Crystal, Space group, Case, Functional, Remark, Result
2H-NbS2, P63/mmc, "Re substituting for Nb, 25% Re", rev-vdW-DF2, -, density of states within about 0.4 eV of the Fermi level 0.644 states/eV per atom
BaIr2In9, "P6/mmm, No. 191", "Fe_Ir center, 1/4 substitution", GGA-PBEsol, -, density of states within about 0.4 eV of the Fermi level 0.279 states/eV per atom
Zr4BN2, "P21/m, No. 11", "V_N[0] center, 28 atoms per supercell", GGA-PBEsol, doubtful: it relaxed to a cell whose proportions differ from the given one's by over 8%, density of states within about 0.4 eV of the Fermi level 0.490 states/eV per atom
Ti2SbTe2, "R-3m, No. 166", "Te_i[0] center, 35 atoms per supercell", vdW-DF-C09, -, density of states within about 0.4 eV of the Fermi level 0.734 states/eV per atom
Ti5Ge3, "P-31m, No. 162", "Sn_Ge center, 1/18 substitution", HSE, -, density of states within about 0.4 eV of the Fermi level 0.435 states/eV per atom
V6Fe7, "R-3m, No. 166", -, GGA-PBEsol, doubtful, density of states within about 0.4 eV of the Fermi level 1.348 states/eV per atom; spin polarisation near the Fermi level -3.22 %; shear modulus (Hill average) 118.0 GPa; Young's modulus (Hill average) 304.3 GPa; elastic constant C11 441.4 GPa; elastic constant C12 174.2 GPa
D022 titanium trialuminide, "I4/mmm, No. 139", "Zr_Al center (site 1 of 2), 1/27 substitution", r²SCAN, -, density of states within about 0.4 eV of the Fermi level 0.447 states/eV per atom
La2Ir4InAs3, "P-4m2, No. 115", "He_i[0] center, 30 atoms per supercell", GGA-PBEsol, -, density of states within about 0.4 eV of the Fermi level 0.479 states/eV per atom
Y3AlN, Pm-3m, "Pb substituting for Al, 1 in 7", optPBE-vdW, -, density of states within about 0.4 eV of the Fermi level 0.421 states/eV per atom
SrAuBi, "F-43m, No. 216", "V_Sr[0] center, 24 atoms per supercell", r²SCAN, -, density of states within about 0.4 eV of the Fermi level 0.384 states/eV per atom
Fe5CoPd3Pt, "Pmm2, No. 25", -, r²SCAN+rVV10, -, density of states within about 0.4 eV of the Fermi level 0.711 states/eV per atom; spin polarisation near the Fermi level -65.41 %; largest spin moment on one atom 3.314 μB
BaNb4O6, Cmmm, "Sb substituting for Nb (5-fold site), 1 in 12", AM05, -, density of states within about 0.4 eV of the Fermi level 0.271 states/eV per atom
Zr2Ti6Si7Ge, "Cm, No. 8", "V_Ti[0] center (site 4 of 5), 32 atoms per supercell", HSE, -, density of states within about 0.4 eV of the Fermi level 0.329 states/eV per atom
Sc4AuGa3, "Pmm2, No. 25", "Sc_i[0] center, 32 atoms per supercell", GGA-PBEsol, -, density of states within about 0.4 eV of the Fermi level 0.801 states/eV per atom
ZrTiNbN3, I4mm, -, optB88-vdW, -, density of states within about 0.4 eV of the Fermi level 0.394 states/eV per atom
Fe3Sn, "Fm-3m, No. 225", "Zn_Fe center (next to 4 Fe and 4 Sn), Zn doping level: 8.33%", MS-PBEl, -, density of states within about 0.4 eV of the Fermi level 0.620 states/eV per atom; spin polarisation near the Fermi level -35.85 %; net spin moment of the cell 25.09 μB; largest spin moment on one atom 2.622 μB
Mn6Co5Pt, "Immm, No. 71", "V_Co[0] center (site 2 of 3), 24 atoms per supercell", HSE, -, density of states within about 0.4 eV of the Fermi level 0.400 states/eV per atom; spin polarisation near the Fermi level -40.88 %; net spin moment of the cell 59.62 μB; largest spin moment on one atom 3.837 μB
MnFe3PdNi5, "Pmm2, No. 25", -, DFT-LDA, -, density of states within about 0.4 eV of the Fermi level 1.238 states/eV per atom; spin polarisation near the Fermi level -6.78 %; largest spin moment on one atom 2.549 μB
Y2Hf3Zn2, R3m, "Ga substituting for Zn (next to 4 Hf, 4 Y and 3 Zn), 1 in 8", GGA-PBEsol, -, density of states within about 0.4 eV of the Fermi level 0.711 states/eV per atom
Si7C3Ge4, "P1, No. 1", "Ga_Si center (site 6 of 7), 1/14 substitution", mBEEF, -, density of states within about 0.4 eV of the Fermi level 0.074 states/eV per atom
LaPdCd, "P31m, No. 157", -, GGA-PBEsol, -, density of states within about 0.4 eV of the Fermi level 0.699 states/eV per atom
Hf3Zr2CN4, "R3m, No. 160", -, MS0, -, density of states within about 0.4 eV of the Fermi level 0.275 states/eV per atom
VPd3, Pm-3m, "In substituting for V, 1 in 8", r²SCAN+D3(BJ)-ATM, -, density of states within about 0.4 eV of the Fermi level 0.836 states/eV per atom; spin polarisation near the Fermi level 52.98 %; largest spin moment on one atom 1.757 μB
Fe2Co3PtNi2, "Cmmm, No. 65", -, EV93, -, density of states within about 0.4 eV of the Fermi level 0.808 states/eV per atom; spin polarisation near the Fermi level -59.54 %; largest spin moment on one atom 2.866 μB